Simulation summary

gaseous GeCl2(NMe3), name: dichloro(trimethylamine)germanium
functional: binary-encounter-Bethe (BEB) theory on Hartree-Fock orbitals with an ωB97M-V threshold
remark: not checked against measurements
electron-impact ionisation rate coefficient for Maxwellian electrons at kT = 2 eV: 5.5e-16 m³/s
electron-impact ionisation rate coefficient for Maxwellian electrons at kT = 3 eV: 4.2e-15 m³/s
electron-impact ionisation rate coefficient for Maxwellian electrons at kT = 5 eV: 2.7e-14 m³/s
electron-impact ionisation rate coefficient for Maxwellian electrons at kT = 10 eV: 1.4e-13 m³/s

clean tungsten (110) surface, reaction MoCl5 → MoCl4* + Cl* at a full inhibitor layer of methanesulfonic acid (bound by MeSO3H → CH3SO3* + ½ H2; 6.1 per nm²), 1.48 nm² cell
functional: optB88-vdW//r2SCAN+rVV10
remark: not checked against measurements; from a constrained structure, not a true saddle; the adsorbed precursor is ionized, so this holds only at about one per cell
activation energy E<sub>a</sub> referenced to the adsorbed state: 4.64 eV

vacancy-compensated Sm-doped ZrO<sub>2</sub> in the antipolar Pbca structure, 6.25% Sm on cation sites, 1.56% V_O on O sites, stress-free, one quasi-random Zr30Sm2O63 cell
functional: DFT-r2SCAN
remark: not checked against measurements
shortest lattice parameter of the pseudocubic cell: 5.069 Å
median of the three pseudocubic lattice parameters: 5.134 Å
pseudocubic long-axis length: 5.289 Å

monoclinic HfO2 (P21/c), Mg on Hf's site, net spin 2 μB at charge +2 and 1 μB at charge +1
functional: DFT-HSE06
remark: the same atoms are lower as another defect; from an extrapolated curve; such values missed their lab check
lattice relaxation energy in charge state +2, starting from the relaxed structure of charge state +1: 0.95 eV
S<sub>HR</sub> in charge state +2, from the geometry of charge state +1: 31

CoAl (#221), C<sub>i</sub> migration, under 1 bar each of CH4 and H2, as if the solution stayed dilute and no compound formed
functional: RPBE + harmonic transition-state theory on rescaled r2SCAN geometries and vibrations
remark: not checked against measurements; run without spin, though r2SCAN would give the crystal moments
common logarithm of the permeability coefficient in atoms per metre per second at 100 °C: -39.6
common logarithm of the permeability coefficient in atoms per metre per second at 400 °C: -9.6
common logarithm of the permeability coefficient in atoms per metre per second at 800 °C: 4.6

bare Si(100) in the p(2×2) buckled-dimer reconstruction, reacted EtSH (split into C2H5S (on Si) and H (on Si)), coverage 0.85 per nm²
functional: r2SCAN on r2SCAN+rVV10 geometries
remark: other products may be lower
adsorbate-induced vacuum level shift relative to the adsorbate-free surface: -0.34 eV

gaseous InF3(NCMe)⁺, doublet, cation of: (acetonitrile)trifluoroindium
functional: ωB97X-D3(BJ)
charge on the In atom from Hirshfeld population analysis (HPA): 1.03 e
min. signed Hirshfeld charge on one F atom: -0.28 e
most positive Hirshfeld charge on a single F atom: -0.09 e
Hirshfeld charge on the acetonitrile ligand: 0.43 e
In Hirshfeld spin population: -0.01
lowest integrated spin density on a single F atom (Hirshfeld partitioning): 0.00

Si on Hf's site in a stack of monoclinic HfO2(001) between Ti3AlC(001) electrodes, 2.9 Å from the electrode's outer plane at interface 1, at a site bonded to 6 O, 7.5×10¹³ per cm²
functional: DFT-HSE06
remark: one site in one model; run without spin; a hybrid's energy for a metal is a doubtful reference; not checked against measurements
formation energy at the electrode Fermi level, referenced to Si and hcp Hf: 2.92 eV

Hf_ad on free-standing ML InSe
functional: r2SCAN+rVV10
remark: the same atoms are lower as another defect; not checked against measurements
charge-neutral formation energy, hcp Hf reference: 2.00 eV

Si-N bond-breaking reaction in wet etching of silicon nitride by aqueous HF plus H<sub>3</sub>O⁺ (cluster model SiF<sub>3</sub>-NHSiH<sub>3</sub>), 3 further explicit waters, etchant at 1 mol/L, its parts already together, associative path
functional: PBE0-D3(BJ)/SMD//B3LYP-D4
remark: this method missed its lab check; the vibrations don't confirm a saddle
first transition-state free energy with respect to infinitely separated reactants (silicon–fluorine bond formation and hydrogen transfer, 25 °C): 39.4 kJ/mol

amorphous In-Ga-Zn-O (In:Ga:Zn = 4:1:1), In atom (neighbours O at 2.06, 2.10, 2.10, 2.14 and 2.29 Å; nearest metal Ga at 3.06 Å; 5.05 Å from the defect) at an O vacancy (charge +1; the missing O was bonded to 4 In; nearest metals In at 2.2 Å, In at 2.3 Å, In at 2.5 Å, In at 2.7 Å and Ga at 3.3 Å)
functional: DFT-r2SCAN
remark: not checked against measurements; a learned potential made the glass; it may ionize in a larger cell; this method's Ga and In couplings were 30 to 70% too small in two measured radicals; the isotropic part lacks core polarization; this form is never the stable one in HSE06
a<sub>iso</sub>(¹¹⁵In): 180 MHz
¹¹⁵In HFCC (smallest-magnitude principal component): 176 MHz
¹¹⁵In hyperfine interaction along the principal axis of second-strongest coupling: 177 MHz
A<sub>max</sub>(¹¹⁵In) (hyperfine principal value of largest magnitude): 187 MHz

methylated amorphous SiO<sub>2</sub> as a model for SiOCH, with 2.8 Si–CH<sub>3</sub> nm⁻² and 1.4 OH nm⁻², reaction O-H* + Hf(NMe2)4 → O-Hf(NMe2)3* + HNMe2 (Hf(NMe2)4 = tetrakis(dimethylamido)hafnium) at a full inhibitor layer of (dimethylamino)trimethylsilane (bound by SiMe3(NMe2) + H* → SiC3H9* + C2H7N; 0.7 per nm²), 1.45 nm² cell, gas at 10 Pa
functional: transition-state theory on optB88-vdW//r2SCAN+rVV10
remark: not checked against measurements; from a constrained structure, not a true saddle; one patch of a glass that a learned potential made; the slab may have a lower form; the top may be a constrained point on the way into the layer; with estimated vibrations
common logarithm of the net per-site reaction rate in s⁻¹ at 150 °C, competition from other reactions ignored: 0.5
common logarithm of the net per-site reaction rate in s⁻¹ at 250 °C, competition from other reactions ignored: -0.7
common logarithm of the net per-site reaction rate in s⁻¹ at 350 °C, competition from other reactions ignored: -1.4

gas-phase reaction SiH3(NC4H8) → SiH3 + NC4H8, NC4H8: pyrrolidino
functional: a collision-limit estimate on ωB97M(2)//PBE0-D3(BJ)
remark: not checked against measurements
log10 of an upper bound on the high-pressure rate constant in s⁻¹ at 200 °C: -22.8
log10 of an upper bound on the high-pressure rate constant in s⁻¹ at 300 °C: -15.5
log10 of an upper bound on the high-pressure rate constant in s⁻¹ at 400 °C: -10.4

SiF<sub>3</sub>N(CH<sub>3</sub>)<sub>2</sub> on the silicon-terminated PtSi(011) surface, Miller index referred to axes b < a < c
functional: optB88-vdW//rev-vdW-DF2
remark: the same calculation in rev-vdW-DF2 missed its lab check
E<sub>ad</sub> (negative = bound): -0.89 eV
formation energy relative to CH<sub>4</sub>(g), NH<sub>3</sub>(g), SiH<sub>4</sub>(g), HF(g) and H<sub>2</sub>(g): -3.67 eV

a-Al<sub>2</sub>O<sub>3</sub> (7.2 OH/nm²), tricarbonyl(cycloheptatriene)molybdenum adsorbed on a full inhibitor layer of aniline (bound by aniline + OH* → C6H6N* + H2O; 4.5 per nm²), less one molecule per cell,, 1.11 nm² cell
functional: HSE06-D3(BJ)//r2SCAN+rVV10
remark: not checked against measurements; one patch of a glass that a learned potential made; the slab has a lower form
non-dissociative adsorption energy (negative if bound): -0.75 eV

polar orthorhombic (Pca21) ZrO2 with Y on 6.25% of the cation sites and Nb on 6.25% of the cation sites, (001) film at 0% biaxial strain, one quasi-random Zr28Y2Nb2O64 cell
functional: r2SCAN+rVV10
effective CN of Y: 6.8
d<sub>mean</sub>(Y), bond length: 2.263 Å
effective CN of Zr: 6.7
d<sub>mean</sub>(Zr), bond length: 2.146 Å
effective CN of Nb: 6.4
d<sub>mean</sub>(Nb), bond length: 2.043 Å

gas-phase dissociation Si(iPr)F3 → SiF3 + iPr
functional: r2SCAN-D4//ωB97X-D3(BJ)
remark: not checked against measurements
bond dissociation energy (BDE) at 0 K: 3.64 eV

splitting of adsorbed SiBrCl<sub>2</sub> into adsorbed SiBrCl and one chlorine adatom on the silicon-terminated (10-11) plane of hexagonal MoSi<sub>2</sub>
functional: RPBE//rev-vdW-DF2
remark: the surface itself rearranges
activation barrier relative to the adsorbed reactant: 0.55 eV

dissociation of adsorbed Si<sub>2</sub>H<sub>6</sub> into 2 adsorbed SiH<sub>3</sub> on Ru(0001) at a Si precoverage of 11.8 nm⁻², 1.02 nm² cell
functional: rev-vdW-DF2
remark: this method missed its lab check on clean surfaces' barriers; the surface itself rearranges; the layer rearranges into a lower form than its reference; the layer has a lower arrangement that the search missed; a lower path, on which other bonds change too, may exist
reverse barrier referenced to the products adsorbed separately: 2.40 eV

the aqueous cleavage of the Si-O bond of Si(OH)3-OSi(OH)3 (a cluster model of SiO2) by water, 1 further explicit water, in pure water, associative path
functional: LC-ωPBE-D3(BJ)/SMD//B3LYP-D4
remark: this method missed its lab check
Δ‡G at 25 °C (greatest increase from the reactants or any preceding local minimum): 108.6 kJ/mol
log10 of the pseudo-first-order Eyring rate constant per bond in s⁻¹ at 25 °C in pure water: -6.2

gas-phase dissociative electron attachment e⁻ + Nb(NtBu)F → Nb(NtBu)⁻ + F
functional: B2GP-PLYP-D3(BJ)//ωB97X-D3(BJ)
remark: not checked against measurements; spin-contaminated
0 K thermochemical limit for the reaction: 5.27 eV

Ge(110) surface covered with adsorbed chlorine, neutral Si atom on Ge's site, 1.36 nm² cell
functional: rev-vdW-DF2//r2SCAN+rVV10
remark: r2SCAN+rVV10 missed its lab check; includes the strain of a crowded layer
surface segregation energy referenced to layer 6, negative if favored: -0.42 eV
segregation energy from the sixth atomic layer to the second atomic layer, negative if favourable: -0.16 eV
segregation energy from the sixth atomic layer to the third atomic layer, negative if favourable: 0.00 eV
segregation energy from layer 6 to layer 4, negative if favorable: 0.00 eV

aqueous half-reaction [Cr(OH)3(H2O)3] + H⁺ + e⁻ ⇌ [Cr(OH)2(H2O)2] + 2 H2O
functional: ωB97M-V/SMD//B3LYP-D4 with 12 explicit outer waters
remark: the method's mean absolute error on like measurements is 0.19 V
standard electrode potential relative to the standard hydrogen electrode (SHE): -0.45 V

gas-phase dissociation TiCp(OH)⁺ → TiCp + OH⁺
functional: ωB97M-V//ωB97X-D3(BJ)
remark: not checked against measurements; a ground state's spin is unsure
energy change on dissociation at 0 K: 12.41 eV